First-principles data

When SrPbZrHfO6 (I-4) is calculated with MACE-MPA-0+D3(BJ) (machine-learned potential), the atomic volume is 14.1 Å^3/atom.
We ran DFT-PBEsol on SnWO5 (Pmn21) (-3% uniaxial strain along [100]) and found that its calculated direct band gap is 1.183 eV.
We ran PET-OMAD-S (machine-learned potential) on AuBe5-type Cu5Lu (+2% (001) biaxial strain) and found that its atomic volume is 13.9 Å^3/atom.
We ran rev-vdW-DF2 on O2SnZn (P4mm) and found that its electron effective mass is 0.34 m_0.